HSE06 on r2SCAN geometries predicts that a Ga atom (bonded to 4 O; 3.94 Å from the defect) at interstitial H (charge +1; as a hydroxyl; nearest metals In at 2.5 Å, In at 2.7 Å, Ga at 2.7 Å, In at 2.8 Å and In at 2.9 Å) in amorphous mixed oxide of indium, gallium and zinc in the atomic proportions 10:1:1 (remark: such values missed their lab check; a learned potential made the glass; includes a lasting rearrangement of the glass) has a quadrupole coupling C_Q of ⁷¹Ga of -12.1 MHz.
ωB97M-V/SMD//B3LYP-D4 predicts that the aqueous oxidation of the Si-Si bond of Si(GeH3)2(OH)-SiH3 (a cluster model of SiGe) by peracetic acid (3 further explicit waters, etchant at 1 mol/L, multistep oxidation) (remark: this method missed its lab check; the change with temperature is unreliable) has a Gibbs energy barrier at 80 °C (largest rise from the reactants or any minimum reached first) of 102.3 kJ/mol and a log10 of the Eyring rate per bond in s⁻¹ (80 °C, 1 mol/L of etchant) of -2.3.
r2SCAN ΔSCF predicts that an O atom (neighbours Zn at 2.04 Å (which has 4 O), In at 2.08 Å (5 O), Zn at 2.09 Å (4 O), In at 2.11 Å (5 O); 2.75 Å from the defect) at an O vacancy (charge 0; the missing O was bonded to 2 In and 1 Zn; nearest metals Zn at 1.7 Å, In at 1.8 Å, In at 2.2 Å, Zn at 2.7 Å and Zn at 3.1 Å) in amorphous InGaZnO4 (remark: not checked against measurements; a learned potential made the glass) has a core-level O 1s binding-energy shift (relative to its element's mean in the defect-free film) of -0.36 eV.
r2SCAN ΔSCF on HSE06 geometries predicts that a Si atom (bonded to 4 O at 1.57 to 1.65 Å; 3.3 Å from the defect's centre; 0.8 Å into the amorphous SiO2 from the interface) at interstitial H (charge -1; 0.5 Å into the amorphous SiO2 from the interface) in a stack of a-HfO2 on a-SiO2 (remark: atoms' shifts narrowly missed their lab check; one small model of the interface; includes a wider rearrangement of the stack; the frozen core made Si's shifts 12% too large in test molecules) has a core-level Si 2p binding-energy shift (relative to the same atom without the defect) of 0.25 eV.
r2SCAN + a Boltzmann size-effect model predicts that LaPd (space group Cmcm, #63) ((101) top surface, current in that plane and perpendicular to [10-1], single crystal with fully diffuse surfaces) (remark: not checked against measurements; its bulk resistivity comes from a calculation that missed its lab check) has a square-wire resistivity at 295 K (5 nm wide) of 70.3 μΩ cm, a square-wire resistivity at 295 K (10 nm wide) of 49.3 μΩ cm and a square-wire resistivity at 295 K (20 nm wide) of 39.3 μΩ cm.
r2SCAN on r2SCAN+rVV10 geometries predicts that a vacuum-separated HfO2 (111) slab containing 4 cation planes and constructed from the nonpolar orthorhombic structure (space group Pbcn) (indexed on a 4.9 × 5.7 × 5.2 Å cell, bare) (remark: not checked against measurements; it may have no barrier to the lower form; only metastable) has a surface energy (mean of both faces) of 1.49 J/m², an energy relative to the bulk monoclinic (P21/c) phase of 651.9 meV per cation and a magnitude of the difference between its faces' vacuum levels of 0.00 eV.
r2SCAN+rVV10 gives SrTiO3 in its perovskite form ((110) film at +0.5% biaxial strain, space group P1, pseudocubic axes a ≤ b) (remark: not checked against measurements; functionals disagree on how polar it is; its symmetry isn't settled; omits the quantum motion that keeps real SrTiO3 non-polar) a mean polar displacement of Ti along a of 0.028 Å, a mean polar displacement of Ti along b of 0.032 Å and a mean polar displacement of Ti along c of 0.068 Å.
self-consistent HSE06 on r2SCAN+rVV10 geometries gives a wurtzite GaN(0001) capacitor with N-terminated WN(0001) electrodes under short-circuit boundary conditions (8 cation planes thick, NiAs-type WN strained to fit the film, abrupt single-domain model) (remark: not checked against measurements; an electrode reconstructed; a hybrid is unreliable in the metal) an out-of-plane electric field in the film (negative if it opposes the polarization) of 0.6 MV/cm.
transition-state theory on rev-vdW-DF2//r2SCAN+rVV10 gives the reaction [C4H9S]* + Ru(C6H6)(chd) → [C4H9S]Ru(C6H6)* + chd (Ru(C6H6)(chd) = (benzene)(1,3-cyclohexadiene)ruthenium) at a full inhibitor layer of butanethiol (bound by BuSH → C4H9S* + ½ H2; 5.7 per nm²) on bare (0001) face of ruthenium (1.57 nm² cell, gas at 10 Pa) (remark: not checked against measurements; from a constrained structure, not a true saddle; with estimated vibrations) a Arrhenius activation energy of the reaction from the adsorbed state (250 °C) of 7.10 eV, a log10 of the rate constant of the reaction from the adsorbed state in s⁻¹ (250 °C) of -55.5 and a log10 of the reaction probability per collision (250 °C) of -69.8.
r2SCAN+rVV10 predicts that one H2 molecule on free-standing pristine graphene (in its physisorption well) has a distance of its centre of mass from the sheet's mid-plane of 3.00 Å, an acute angle between the molecule's axis and the sheet's normal of 87 degrees, a Bader charge of the molecule of 0.00 e, a shortest distance from the molecule's H to the sheet's C of 3.15 Å, a H-H bond length in the molecule of 0.743 Å and a largest displacement of an atom of the sheet of 0.01 Å.
r2SCAN+rVV10 predicts that tetragonal P42/nmc Hf0.5Zr0.5O2 with Zn substituting 3.12% of the cation sites and charge-compensating vacancies on 1.56% of the O sites (stress-free, one quasi-random Zr16Hf15ZnO63 cell) (remark: not checked against measurements) has a shortest edge of the pseudocubic cell of 5.069 Å, a middle edge of the pseudocubic cell of 5.069 Å and a longest edge of the pseudocubic cell of 5.182 Å.
HSE06 on r2SCAN+rVV10 geometries gives Cd:Hf0.5Zr0.5O2 in the antipolar Pbca phase, 9.38 cation% Cd, with compensating V_O on 4.69% of O sites (stress-free, one quasi-random Zr15Hf14Cd3O61 cell) (remark: not checked against measurements; the polar phase is strongly distorted; a more distorted form of the stress-free polar phase is lower) an energy relative to the polar Pca21 phase of -18.0 meV per formula unit.
r²SCAN gives Hf substituting for Ni at the (110) antiphase boundary in nickel monoaluminide (NiAl) (space group Pm-3m, #221) (with a shift of 1/2[1-11], after sliding sideways from the ideal structure) (remark: not checked against measurements) a segregation energy (on the site nearest the fault plane, negative if bound) of -0.835 eV.
r2SCAN + SOC + Boltzmann transport with a constant mean free path gives La3Ni4Si4 (space group Immm, #71) (r2SCAN structure, axes a < b < c) (remark: the same calculation in r2SCAN missed its lab check; a component's sign depends on the scattering that is assumed) an ordinary weak-field Hall coefficient at 295 K (negative if electron-like) (field along a) of 1.31 ×10⁻¹⁰ m³/C, an ordinary weak-field Hall coefficient at 295 K (negative if electron-like) (field along b) of 3.44 ×10⁻¹⁰ m³/C, an ordinary weak-field Hall coefficient at 295 K (negative if electron-like) (field along c) of 0.131 ×10⁻¹⁰ m³/C and an ordinary weak-field Hall coefficient at 295 K (negative if electron-like) (averaged over directions) of 1.62 ×10⁻¹⁰ m³/C.
HSE06 gives the v_Ge defect in germanium-I (at the measured lattice, charge -1, spin 1/2, about Cs symmetry, nucleus: Ge with 3 Ge at 2.49 Å, with the most spin) (remark: probably depends on the cell's size; sensitive to the k-mesh; rough, as it's sensitive to the k-mesh; the isotropic part lacks core polarization) a principal ⁷³Ge hyperfine value (smallest in size) of -167 MHz, a principal ⁷³Ge hyperfine value (middle in size) of -167 MHz and a principal ⁷³Ge hyperfine value (largest in size) of -208 MHz.
LDA gives Ti-doped wurtzite Zn0.67Mg0.33O with Ti on 2.08% of cation sites and charge-compensating vacancies on 2.08% of cation sites (stress-free, one quasi-random Zn30Mg16TiO48 cell) (remark: the same calculation in r2SCAN+rVV10 missed its lab check) an optical permittivity perpendicular to c of 3.98 and an optical permittivity along c of 4.08.
PBEsol ΔSCF on HSE06 geometries predicts that a Si atom (bonded to 3 N at 1.79 to 1.97 Å; 0.0 Å from the defect's centre; 2.5 Å into the amorphous Si3N4 from the interface) at a Si dangling bond (backed by three N) (charge -1; 2.5 Å into the amorphous Si3N4 from the interface) in a stack of Si3N4 with an overlayer of SiO2 (model 2) (remark: atoms' shifts narrowly missed their lab check; one small model of the interface; the frozen core made Si's shifts 12% too large in test molecules) has a core-level Si 2p binding-energy shift (relative to the mean line inside the amorphous Si3N4 without the defect) of -1.92 eV, an initial-state part of the Si 2p shift (relative to the mean line inside the amorphous Si3N4 without the defect) of -1.93 eV and a final-state (screening) part of the Si 2p shift (relative to the mean line inside the amorphous Si3N4 without the defect) of 0.01 eV.
PBEsol gives the band of the Hf-Cl stretch of Cl bonded to Hf (mixed with the motion of the slab's own bonds; the lower in wavenumber of 2 such; one mode per cell) at the reacting site after the step N-H* + HfCl4 → N-HfCl3* + HCl on 2×1-reconstructed (100) face of silicon with each row consisting of identically oriented NH2–Si–Si–H dimers (1.2 nm² cell) (remark: not checked against measurements; the product may have lower forms; less sure, as it couples to atoms that were held) an infrared intensity (per cell, field normal to the surface) of 0.3 km/mol.
RPA@PBEsol//r2SCAN+rVV10 gives pyridine adsorbed on α-cristobalite SiO2(101) with 4.9 F per nm² (coverage 0.61 per nm², intact) (remark: not checked against measurements) an adsorption energy (negative if bound) of -0.43 eV.
r2SCAN+rVV10 on rescaled r2SCAN geometries predicts that S trapped at a vacancy of N in TiN (space group Fm-3m) (S next to 6 Ti, including the vacancy's formation, S taken from S2 gas, removed N referred to the pure element) (remark: not checked against measurements) has a solution energy (without zero-point energy) of 2.75 eV and a solution energy (with zero-point energy from r2SCAN) of 2.81 eV.
r2SCAN+rVV10 predicts that the reaction Si-H + CH3OH → Si-OCH3 + H2 of one molecule with one Si-H bond in a-SiN:H with 20 at.% H (Si44N62H26 model) (at one 1.47 Å bond picked for a low transition state, with the attacked Si bonded to 1 H and 3 N, and the leaving H to 1 Si, with the molecule beside it, before it reacts) (remark: the glass is a bond-switching model) has a distance from the attacked Si to the leaving H of 1.47 Å, a distance from the attacked Si to the molecule's O of 4.89 Å, a distance from the molecule's O to the transferred H of 0.98 Å and a distance from the leaving H to the transferred H of 3.91 Å.
HSE06 predicts that an In_Zn-v_Zn pair in zincite (zinc(II) oxide) (charge +1, spin 1, about Cs symmetry, nucleus: Zn with 4 O at 1.93 to 2.02 Å, 2.02 Å from the atom with the most spin, mean of 2 alike) (remark: the isotropic part lacks core polarization) has an isotropic ⁶⁷Zn hyperfine coupling a of -8.90 MHz and an axial ⁶⁷Zn hyperfine coupling b (A∥ = a + 2b) of 1.08 MHz.
r2SCAN+rVV10 gives the etch step (*Ge)2(*SiH)GeH + OH(g) → (*Ge)2(*SiH)Ge• + H2O(g) (OH• taking H) on (2×1)-reconstructed Si0.5Ge0.5(100) surface with each dimer atom terminated by one hydrogen atom (1.22 nm² cell) (remark: not checked against measurements; one random arrangement of the alloy) a reaction energy (from the separated reactants to the separated products) of -2.07 eV, a reaction energy (from the separated reactants to the adsorbed products, before desorption) of -2.33 eV and a desorption energy of the gaseous product of 0.26 eV.
r²SCAN gives an O atom (bonded to 3 Ga; 3.99 Å from the defect) at an O vacancy holding one H (charge +1; as H on metal; the missing O was bonded to 3 Ga; nearest metals Ga at 1.8 Å, Ga at 1.8 Å, Ga at 2.2 Å, Ga at 3.5 Å and Ga at 3.9 Å) in amorphous In-Ga-O with In:Ga = 1:5 (remark: such values missed their lab check; a learned potential made the glass) a quadrupole coupling C_Q of ¹⁷O of 5.03 MHz and a field-gradient asymmetry η of 0.24.